Simulation summary

ZnEt2 adsorbed on β-Si3N4(0001) with 6.0 Cl and 6.0 NH per nm², coverage 0.67 per nm², reacted: split into ZnC2H5Cl (with Cl from the surface, unbound) and C2H5 (on Si), 1 Zn-C bond opened by HSE06-D3//r²SCAN+rVV10 (remark: not checked against measurements; other products may be lower) → reactive adsorption energy from the gas (negative if exothermic) -1.23 eV
PH3 adsorbed on bare tetragonal W2N(001), of the β-Mo2N type, coverage 0.68 per nm², reacted: split into P (on W) and 3 × H (on W), 3 P-H bonds opened by RPBE (remark: the same calculation in r2SCAN+rVV10 missed its lab check; the surface is metastable, as it has a lower form; other products may be lower) → reactive adsorption energy from the gas (negative if exothermic) -2.83 eV